First-principles data

formula  space group  method  longitudinal sound speed of a polycrystal [km/s]  shear sound speed of a polycrystal [km/s]  Debye temperature from the elastic constants [K]
ThMg35B72  P6/mmm  r²SCAN, from the elastic constants  10.38  6.49  972
Rb2HgSe2  No. 12  r²SCAN+rVV10, from the elastic constants  1.98  1.02  91
V4Mo3Tc  No. 139  r²SCAN, from the elastic constants  6.49  3.20  437
AgZn7Ta16O48  C2/m  r²SCAN, from the elastic constants  6.10  3.17  459
CrZr31O15N33  No. 1  r²SCAN, from the elastic constants  7.61  4.08  577
Cs2MgS3  No. 2  r²SCAN+rVV10, from the elastic constants  2.94  1.54  156
Hf4Ag2AlN2  No. 194  r²SCAN, from the elastic constants  4.71  2.61  342
Pa3Si  No. 221  r²SCAN, from the elastic constants  3.82  2.13  243
Na2Co5O10  No. 2  r²SCAN+U+rVV10, from the elastic constants  5.77  3.21  417
Sr16AcBi7Sc7PaO48  No. 2  r²SCAN, from the elastic constants  5.95  3.30  452
MoAs23Te12Se24  No. 1  r²SCAN+rVV10, from the elastic constants  3.04  1.82  194
CsCuTiSeS2  No. 20  r²SCAN+rVV10, from the elastic constants  3.16  1.81  192